First-principles data

Q: What does PBEsol give for Sc replacing Hf (site 1 of 2) in ordered Hf0.75Zr0.25O2 in Amm2 (1 in every 6 substituted) (remark: doubtful: it includes the strain energy of another functional's geometry)?
A: The substitution energy is 3.0 eV.

Task: estimate the PBE result for Al replacing Zn (site 1 of 3) in Cd3Zn3S5Te in P3m1 (1 in every 9 substituted) (remark: doubtful: it includes the strain energy of another functional's geometry).
Answer: substitution energy 0.4 eV

Task: estimate the SevenNet-0 (machine-learned potential) result for O replacing N (next to 2 Hf and 4 Sc) in HfSc3N4 in Pm-3m (1 in every 16 substituted).
Answer: substitution energy -2.1 eV

Task: estimate the optB88-vdW result for Zn replacing Al in ordered Ga0.5Al0.5P in P3m1 (1 in every 9 substituted) (remark: doubtful: it includes the strain energy of another functional's geometry).
Answer: substitution energy 1.8 eV